crystal, space group, system, theory, remark, result
Pb3Cd5S6Te2, "Cm, monoclinic", "substitutional As impurity at the S site (site 2 of 6), on 1 of 12 sublattice sites", r²SCAN, -, substitution energy 2.10 eV
AgNiO2, C2/m, "(100) surface, 15.6 Å film", GGA-PBEsol, -, magnetic moment 0.10 μB/atom
Y3Ni2CuAl3, P-62m, -, GGA-PBEsol, -, lowest optical phonon at the zone centre (negative if imaginary) 120.7 cm⁻¹
Mn2Pd12BiSb, "I4/mmm, tetragonal", -, GGA-PBEsol, -, density of states within about 0.4 eV of the Fermi level 0.668 states/eV per atom; spin polarisation near the Fermi level 11.14 %; largest spin moment on one atom 3.884 μB; energy of mixing from MnPd6Bi and MnPd6Sb in the P4/mmm structure 2.190 meV/atom
Pb4SnSTe4(010), "Cm, monoclinic", film thickness 4.6 Å, HSE03, -, calculated band gap 1.48 eV
BaPt2Ga2(100), "P4/nmm, tetragonal", film thickness 6.7 Å, GGA-PBEsol, -, surface energy 0.86 J/m2
ordered In0.5Ga0.5Se, "C2/m, monoclinic", "freestanding sheet, 1L", HSE12, -, calculated band gap 2.74 eV
UNI, "P4/nmm, tetragonal", "freestanding sheet, 1L", rVV10+SOC, doubtful, work function 4.40 eV
ordered Mg0.5Zn0.5O, "Cmmm, orthorhombic", "neutral vacancy on the O sublattice (site 3 of 4), 24-atom cell, chemical potentials of the pure elements", LDA, doubtful: it includes the strain energy of another functional's geometry, formation energy 5.39 eV
Tl4SiS4, "Cc, monoclinic", "substitutional Cd impurity at the Tl site (site 1 of 4), on 1 of 16 sublattice sites", r²SCAN+rVV10, -, net spin moment of the cell 1 μB; largest spin moment on one atom 0.155 μB
Sc3BC3(110), "P4/mmm, tetragonal", film thickness 4.7 Å, HSE06, -, calculated band gap 0.52 eV
MoPd6Al, "P4/mmm, tetragonal", "substitutional Ta impurity at the Mo site, on 1 of 4 sublattice sites", rMS-RPBEl, -, density of states within about 0.4 eV of the Fermi level 0.511 states/eV per atom; spin polarisation near the Fermi level 30.42 %; net spin moment of the cell 3.24 μB; largest spin moment on one atom 1.043 μB
TiSnSSe3, "Pm, monoclinic", -, r²SCAN+D3(BJ), -, volume 23.7 Å³/atom
TiCo2Al, -, "slab model of the (100) surface, approximately 9 Å thick, indexed in the ordered unit cell, with Ga on the outermost Al sites", MS0, "doubtful: the cells may be in different spin or electronic states, so their differences needn't come from the stated change", density of states within about 0.2 eV of the Fermi level 0.495 states/eV per atom
Y4AlSiNO8, "P21/c, monoclinic", "substitutional C impurity at the N site, on 1 of 4 sublattice sites", r²SCAN, -, net spin moment of the cell 1 μB; largest spin moment on one atom 0.423 μB
NiPt7Al4, "Pm, monoclinic", -, PET-OMat-S (machine-learned potential), -, bulk modulus 195 GPa